Computed values

| formula | case | functional | remark | result |
|---|---|---|---|---|
| OH⁻ attack on a TaO(OH)2-OTaO(OH)2 cluster representing Ta2O5 with Ta–O bond rupture in aqueous medium | without additional explicit water molecules, etchant 1 mol L⁻¹, hydrolysis route | ωB97M-V/SMD//B3LYP-D4 | this method missed its lab check; in ωB97M-V/SMD it lies below a neighboring minimum, so is no barrier from that side; includes the metal's uptake of water; the metal may hold too few waters; with so few waters the separated reactants lie too high, so the etchant seems too reactive; forms with a further bridge, which can be much lower, were left out | Gibbs energy of the transition state relative to the separated reactants (Ta-O breaks, 25 °C) -56.2 kJ/mol |
| the aqueous cleavage of the Zr-O bond of Zr(OH)3-OZr(OH)3 (a cluster model of ZrO2) by acid hydrolysis with H3O⁺ | 1 further explicit water, etchant at 1 mol/L, hydrolysis | PBE0-D3(BJ)/SMD//B3LYP-D4 | this method missed its lab check; includes the metal's uptake of water; the metal may hold too few waters; with so few waters the separated reactants lie too high, so the etchant seems too reactive; forms with a further bridge, which can be much lower, were left out | Gibbs energy of the transition state relative to the separated reactants (Zr-O breaks, 25 °C) -15.4 kJ/mol; Gibbs energy of the product complex relative to the separated reactants (25 °C) -21.4 kJ/mol |
| OH⁻ attack on a ScF2(H2O)-OSc(OH)2(H2O) cluster representing Sc2O3 with Sc–O bond rupture in aqueous medium | explicit solvation by 3 extra waters, 1 molar etchant, hydrolytic mechanism | r2SCAN-D4/SMD//B3LYP-D4 | this method missed its lab check; includes the metal's uptake of water; the metal may hold too few waters; forms with a further bridge, which can be much lower, were left out | Gibbs energy of the transition state relative to the separated reactants (Sc-O breaks and H transfer, 25 °C) -71.5 kJ/mol; Gibbs energy of the product complex relative to the separated reactants (25 °C) -82.2 kJ/mol |
| aqueous oxidation of the Si-H bond of Si-H on the dimer of a nine-atom cage cut from Si(100) and capped with H (a cluster model of silicon) by peracetic acid | 3 additional explicit water molecules, 1 M etchant, single-step oxidation | PBE0-D3(BJ)/SMD//B3LYP-D4 | this method missed its lab check | Gibbs energy of the transition state relative to the separated reactants (Si-O forms, H-O forms, Si-H breaks, O-O breaks and H transfer, 25 °C) 116.4 kJ/mol |
| OH⁻ attack on an Y(OH)F(H2O)-OY(OH)2(H2O) cluster representing Y2O3 with Y–O bond rupture in aqueous medium | explicit solvation by 3 extra waters, 1 molar etchant, hydrolytic mechanism | LC-ωPBE-D3(BJ)/SMD//B3LYP-D4 | this method missed its lab check; includes the metal's uptake of water; the metal may hold too few waters; forms with a further bridge, which can be much lower, were left out | Gibbs energy of the transition state relative to the separated reactants (Y-O breaks, 25 °C) -41.5 kJ/mol; Gibbs energy of the product complex relative to the separated reactants (25 °C) -47.0 kJ/mol |
| aqueous cleavage of the Zn-O bond of Zn(OH)(H2O)2-OZn(OH)(H2O)2 (a cluster model of an oxide of In, Ga, Zn or Sn, such as IGZO or ITO) by water (helped by NH3) | explicit solvation by 3 extra waters, 1 molar etchant, hydrolytic mechanism | LC-ωPBE-D3(BJ)/SMD//B3LYP-D4 | this method missed its lab check; includes the metal's uptake of water; the metal may hold too few waters; forms with a further bridge, which can be much lower, were left out | Gibbs energy of the transition state relative to the separated reactants (Zn-O breaks, 25 °C) 23.3 kJ/mol |
| the aqueous oxidation of the Si-H bond of SiH(SiH3)2-H (a cluster model of silicon) by H2O2 with HF | 3 further explicit waters, etchant at 1 mol/L, its parts already together, one-step oxidation | ωB97M-V/SMD//B3LYP-D4 | this method missed its lab check | Gibbs energy of the transition state relative to the separated reactants (Si-O forms, H-O forms, Si-H breaks, O-O breaks and 4 H transfers, 25 °C) 145.7 kJ/mol |
| OH⁻ attack on a NbO(OH)2-ONbO(OH)2 cluster representing Nb2O5 with Nb–O bond rupture in aqueous medium | explicit solvation by 3 extra waters, 1 molar etchant, hydrolytic mechanism | r2SCAN-D4/SMD//B3LYP-D4 | this method missed its lab check; in ωB97M-V/SMD it lies below a neighboring minimum, so is no barrier from that side; includes the metal's uptake of water; the metal may hold too few waters; forms with a further bridge, which can be much lower, were left out | Gibbs energy of the transition state relative to the separated reactants (Nb-O breaks, 25 °C) -53.6 kJ/mol |